DFT results

| Crystal | Space group | Functional | Remark | Energy of mixing from Sn3PbSe4 and Sn3PbS4 in the Pm-3m structure [meV/atom] |
|---|---|---|---|---|
| Sn₃PbSe₂S₂ | P4/mmm | LDA | doubtful: the cell and its end members may not have kept one structure | 16.93 |